Crystal	Case	Method	Remark	Initial-state chemical shift of the O 1s binding energy from its mean in the defect-free film [eV]	Initial-state chemical shift of the O 1s XPS binding energy from the same atom's defect-free value [eV]
amorphous oxide of Ga and Zn in the atomic ratio 2:1	O atom (bonded to 2 Ga and 1 Zn; 3.94 Å from the defect) at interstitial H (charge +1; as a hydroxyl; nearest metals Ga at 2.4 Å, Zn at 2.5 Å, Ga at 2.6 Å, Ga at 3.0 Å and Ga at 3.1 Å)	r2SCAN meta-GGA	not checked against measurements; a learned potential made the glass; without the cell's charged background, about 0.2 eV higher per unit of positive charge; with the core hole its sign may differ	-0.02	-0.02
amorphous oxide of In and Zn in the atomic ratio 5:1	O atom (bonded to 3 In and 1 Zn; 3.01 Å from the defect) at an O vacancy holding two H (charge 0; as two H on metals; the missing O was bonded to 2 In and 1 Zn; nearest metals Zn at 2.0 Å, In at 2.2 Å, In at 2.5 Å, Zn at 2.7 Å and In at 3.5 Å)	r2SCAN meta-GGA	not checked against measurements; a learned potential made the glass; includes a lasting rearrangement of the glass; with the core hole its sign may differ	-0.11	0.36
In-Ga-Zn oxide (amorphous, 5:1:6 metal atomic ratio)	O atom (bonded to 2 In and 2 Zn; 3.17 Å from the defect) at an O vacancy holding one H (charge -1; as H on metal; the missing O was bonded to 2 In and 2 Zn; nearest metals Zn at 2.0 Å, In at 2.0 Å, Zn at 2.2 Å, In at 2.4 Å and Zn at 3.1 Å)	r2SCAN meta-GGA	not checked against measurements; a learned potential made the glass; it may ionize in a larger cell; metals trap two of the electrons, and in HSE06 such forms are almost never as stable as charge +1; without the cell's charged background, about 0.2 eV higher per unit of positive charge; with the core hole its sign may differ	-0.09	0.09
amorphous oxide of In and Ga in the atomic ratio 2:1	O atom (bonded to 4 In; 3.20 Å from the defect) at interstitial H (charge -1; as a hydroxyl; nearest metals In at 2.5 Å, Ga at 2.6 Å, In at 2.6 Å, In at 2.7 Å and In at 3.3 Å)	r2SCAN meta-GGA	not checked against measurements; a learned potential made the glass; metals trap two of the electrons, and in HSE06 such forms are almost never as stable as charge +1; without the cell's charged background, about 0.2 eV higher per unit of positive charge; with the core hole its sign may differ	-0.12	-0.21
amorphous oxide of Ga and Zn in the atomic ratio 5:1	O atom (bonded to 2 Ga and 2 Zn; 3.99 Å from the defect) at interstitial H (charge +1; as a hydroxyl; nearest metals Ga at 2.4 Å, Ga at 2.5 Å, Ga at 2.9 Å, Ga at 3.0 Å and Ga at 3.0 Å)	r2SCAN meta-GGA	not checked against measurements; a learned potential made the glass; without the cell's charged background, about 0.2 eV higher per unit of positive charge; with the core hole its sign may differ	0.55	0.43
In-Ga-Zn oxide (amorphous, 5:1:3 metal atomic ratio)	O atom (bonded to 3 In and 1 Zn; 3.34 Å from the defect) at an O vacancy holding one H (charge -1; as H on metal; the missing O was bonded to 3 In and 1 Zn; nearest metals In at 2.0 Å, In at 2.0 Å, Zn at 2.3 Å, In at 2.5 Å and In at 3.7 Å)	r2SCAN meta-GGA	not checked against measurements; a learned potential made the glass; it may ionize in a larger cell; metals trap two of the electrons, and in HSE06 such forms are almost never as stable as charge +1; without the cell's charged background, about 0.2 eV higher per unit of positive charge; with the core hole its sign may differ	0.02	-0.17
In-Ga-Zn oxide (amorphous, 4:1:1 metal atomic ratio)	O atom (bonded to 4 In; 2.47 Å from the defect) at interstitial H (charge -1; as H on metal; nearest metals Ga at 1.6 Å, In at 2.8 Å, In at 3.1 Å, In at 3.3 Å and Ga at 3.3 Å)	r2SCAN meta-GGA	not checked against measurements; a learned potential made the glass; usually not the lowest form at this charge; without the cell's charged background, about 0.2 eV higher per unit of positive charge; with the core hole its sign may differ	-0.85	-0.06
amorphous In-Ga-Zn oxide (In:Ga:Zn = 2:3:1)	O atom (bonded to 3 Ga; 3.59 Å from the defect) at an O vacancy holding two H (charge 0; as two H on metals; the missing O was bonded to 2 In and 2 Ga; nearest metals Ga at 2.2 Å, In at 2.3 Å, In at 2.4 Å, Ga at 2.5 Å and In at 3.4 Å)	r2SCAN meta-GGA	not checked against measurements; a learned potential made the glass; with the core hole its sign may differ	0.81	0.14
amorphous Ga2O3	O atom (bonded to 3 Ga; 2.89 Å from the defect) at an O vacancy (charge +2; the missing O was bonded to 3 Ga; nearest metals Ga at 2.3 Å, Ga at 2.3 Å, Ga at 2.5 Å, Ga at 3.1 Å and Ga at 3.1 Å)	r2SCAN meta-GGA	not checked against measurements; a learned potential made the glass; without the cell's charged background, about 0.2 eV higher per unit of positive charge; with the core hole its sign may differ	0.85	0.62
amorphous oxide of In and Zn in the atomic ratio 1:3	O atom (bonded to 1 In and 3 Zn; 3.27 Å from the defect) at interstitial H (charge -1; as a hydroxyl; nearest metals Zn at 2.4 Å, Zn at 2.7 Å, Zn at 2.7 Å, In at 2.8 Å and In at 2.9 Å)	r2SCAN meta-GGA	not checked against measurements; a learned potential made the glass; it may ionize in a larger cell; metals trap two of the electrons, and in HSE06 such forms are almost never as stable as charge +1; includes a lasting rearrangement of the glass; without the cell's charged background, about 0.2 eV higher per unit of positive charge; with the core hole its sign may differ	-0.02	-0.53
amorphous In-Ga-Zn oxide (In:Ga:Zn = 2:1:3)	O atom (neighbours Zn at 2.04 Å (which has 4 O), In at 2.19 Å (5 O), In at 2.22 Å (5 O), Zn at 2.27 Å (4 O); 3.88 Å from the defect) at interstitial H (charge -1; as H on metal; nearest metals In at 1.9 Å, In at 2.0 Å, In at 3.0 Å, Zn at 3.5 Å and Zn at 3.6 Å)	r2SCAN meta-GGA	not checked against measurements; a learned potential made the glass; usually not the lowest form at this charge; includes a lasting rearrangement of the glass; without the cell's charged background, about 0.2 eV higher per unit of positive charge; with the core hole its sign may differ	0.58	0.34
amorphous oxide of In and Ga in the atomic ratio 1:2	O atom (bonded to 1 In and 2 Ga; 3.28 Å from the defect) at an O vacancy holding one H (charge +1; as H on metal; the missing O was bonded to 3 In and 1 Ga; nearest metals Ga at 1.9 Å, In at 2.1 Å, In at 2.3 Å, In at 2.7 Å and In at 3.6 Å)	r2SCAN meta-GGA	not checked against measurements; a learned potential made the glass; without the cell's charged background, about 0.2 eV higher per unit of positive charge; with the core hole its sign may differ	0.17	0.19